DFT results

Si vacancy near the interface of nitrided SiO2 on the polar faces of 4H-SiC, 5.8 Å into the 4H-SiC from interface 1, the Si face, (0001), of 4H-SiC against nitrided SiO2, at a site bonded to 4 C by hybrid DFT (HSE06) (remark: one site in one model; shallow levels aren't counted; the defect moves or rebonds away from this site; includes a wider rearrangement of the stack) → stable charge state in the p-type limit (EF at the top of the 4H-SiC valence band) 2 e, most stable charge state when EF lies at the CBM of 4H-SiC -2 e